crystal & system & functional & remark & quadrupole coupling C_Q of ¹⁷O [MHz] & field-gradient asymmetry η \\
\hline
amorphous InGaZnO4 of low density (5.24 g/cm³) & O atom (bonded to 1 In, 1 Ga and 1 Zn; 3.58 Å from the defect) at interstitial H (charge -1; as a hydroxyl; nearest metals Ga at 2.4 Å, Zn at 2.8 Å, In at 2.9 Å, Ga at 3.0 Å and Ga at 3.2 Å) & r²SCAN & such values missed their lab check; a learned potential made the glass; it may ionize in a larger cell; metals trap two of the electrons, and in HSE06 such forms are almost never as stable as charge +1; includes a lasting rearrangement of the glass & 4.93 & 0.51 \\